Computed values

Task: estimate the HSE06 result for a Ti-on-Hf substitution (Ti(Hf)) in polar orthorhombic HfO2 (space group Pca2_1, orthorhombic) (charge +2, spin 1, about C1 symmetry, nucleus: Hf with 7 O at 2.10 to 2.22 Å, 3.26 Å from the atom with the most spin) (remark: hardly checked against measurements for such a metal; a lower, rearranged state exists; the electron may be partly the host's own; the isotropic part lacks core polarization).
Answer: isotropic ¹⁷⁷Hf hyperfine coupling a -7.16 MHz and axial ¹⁷⁷Hf hyperfine coupling b (A∥ = a + 2b) -0.28 MHz